Computed values

YHf₂N₃ (P-3m1, no. 164) was studied in r²SCAN, where its ΔHf equals -1.94 eV/atom.
Within r²SCAN, La₅AsS₄ (Immm, no. 71) is found to have a ΔHf of -2.32 eV/atom.
Cs2AgF4 (Cmce) was studied in r²SCAN, where its ΔHf equals -2.33 eV/atom.
BaSr₂MgSi₂O₈ (P-3m1, no. 164) was studied in r²SCAN, where its ΔHf equals -3.27 eV/atom.
CuCrO₄ (Cmcm, no. 63) was studied in r2SCAN+U+rVV10, where its ΔHf equals -1.34 eV/atom.
Within B3LYP, Ba₃MoN₄ (Pbca, no. 61) is found to have a ΔHf of -1.00 eV/atom.
Within r²SCAN, Th4Ni2C5 (P2/m) is found to have a ΔHf of -0.39 eV/atom.
Within r²SCAN, scheelite-type LiScF₄ is found to have a ΔHf of -3.90 eV/atom.
As measured, FeO (Fm-3m) has a formation enthalpy of -63.7 kcal/mol (nominal FeO). Within r2SCAN+U, FeO (C2/c, no. 15) is found to have a ΔHf of -1.43 eV/atom.
In experiments on Cr8O21 (P-1), the formation enthalpy is -4677.7 kJ/mol (298 K). Within r²SCAN, Cr₈O₂₁ (P-1, no. 2) is found to have a ΔHf of -1.83 eV/atom.
Ni5O6 (C2/m) was studied in HSE06, where its ΔHf equals -1.27 eV/atom.
Ru₂O₅ (C2/c, no. 15) was studied in r²SCAN, where its ΔHf equals -1.03 eV/atom.
Within r²SCAN, stannite-type Cu₂CdSiTe₄ is found to have a ΔHf of -0.23 eV/atom.
antiperovskite Rb₃AuO (Pm-3m, no. 221) was studied in r²SCAN, where its ΔHf equals -0.75 eV/atom.
Within r²SCAN, Ir₃Zn₂Si (Cmmm, no. 65) is found to have a ΔHf of -0.46 eV/atom.
Within r²SCAN, Fe₂CoSn (F-43m, no. 216) is found to have a ΔHf of 0.07 eV/atom.
LiZrAs (P4/nmm, no. 129) was studied in r²SCAN, where its ΔHf equals -1.01 eV/atom.
Within r²SCAN, Zn₃MnSe₄ (P-43m, no. 215) is found to have a ΔHf of -0.86 eV/atom.
delafossite CuAlO2 (R-3m) was studied in r²SCAN, where its ΔHf equals -2.29 eV/atom.
Within r²SCAN, SrCoN (P4₂/mmc, no. 131) is found to have a ΔHf of -0.58 eV/atom.
Within HSEsol, Ag₂BeSnTe₄ (I-4, no. 82) is found to have a ΔHf of -0.27 eV/atom.
Within r²SCAN, Co3InN (Pm-3m) is found to have a ΔHf of 0.00 eV/atom.
Sr₂Ni₈P (Amm2, no. 38) was studied in r²SCAN, where its ΔHf equals -0.18 eV/atom.
1T-CrSe₂ was studied in r²SCAN, where its ΔHf equals -0.65 eV/atom.